Simulation summary

Compound  Symmetry  System  Theory  Remark  Result
ruthenium monosilicide  Pm-3m  Cu impurity, rich limits set by the pure elements or spontaneous vacancies, ignoring other compounds  r2SCAN  this method missed its lab check; may not be converged with the cell's size; this route is in doubt  equilibrium activation energy for diffusion by the Si vacancy mechanism, relative to its most stable site (Ru-rich limit) 2.57 eV; equilibrium activation energy for diffusion by the Si vacancy mechanism, relative to its most stable site (Si-rich limit) 2.84 eV
RhSi  Pnma  dissolved Na, rich limits set by the pure elements or spontaneous vacancies, ignoring other compounds  RPBE on r2SCAN geometries  the same calculation in r2SCAN missed its lab check; this route is in doubt  equilibrium activation energy for diffusion by the Si vacancy mechanism, relative to its most stable site (Rh-rich limit) 1.83 eV; equilibrium activation energy for diffusion by the Si vacancy mechanism, relative to its most stable site (Si-rich limit) 4.66 eV